Calculated properties

| Compound | Space group | Method | Result |
|---|---|---|---|
| BiCuNi2O6 | Pnma | r2SCAN+U+rVV10 | average volume per atom 11 Å³/atom |
| monoclinic La2Sn2O5 | P21/m, #11 | r2SCAN+rVV10 | E_f -2.7 eV/atom |